Calculated properties

crystal & system & functional & remark & result \\
\hline
SiO$_2$(101) (α-cristobalite, 4.9 single silanols/nm²) & band of the O-H stretch of OH bonded to In (2 modes per cell) at the reacting site before the step In-O-H* + HfCl4 → In-O-HfCl3* + HCl (earlier: InMe3 binds at O-H and loses Me as CH4, then H2O replaces the grafted group's Me with OH, releasing CH4 (twice)), simulation cell of 1.6 nm² & rev-vdW-DF2 & such values missed their lab check in r2SCAN+rVV10 & harmonic wavenumber (intensity-weighted mean) 3678 cm-1 \\
H-terminated Si(100)-(2×1) (one H per dimer atom) & band of the Si-H stretch of SiH bonded to three Si (5 modes per cell) at the reacting site before the step Si-H* + Hf(MeCp)2Me(OMe) → Si-Hf(MeCp)2(OMe)* + CH4, simulation cell of 1.2 nm² & r²SCAN+rVV10 & - & harmonic wavenumber (intensity-weighted mean) 2158 cm-1; anharmonic wavenumber (Morse estimate) 2077 cm-1; harmonic wavenumber with D in place of H 1552 cm-1 \\
β-Si$_3$N$_4$(0001) (NH$_2$: 6.0 nm⁻², NH: 6.0 nm⁻²) & band of the bend of NH bonded to Ru and Si (mixed with the bend of CH bonded to two C and Ru; the higher in wavenumber of 2 such; one mode per cell) at the reacting site after the step N-H* + Ru(EtCp)(dmpd) → N-Ru(EtCp)* + Hdmpd (dmpd = 2,4-dimethylpentadienyl), simulation cell of 1.5 nm² & PBEsol & such values missed their lab check in r2SCAN+rVV10; the product may have lower forms & harmonic wavenumber 996 cm-1 \\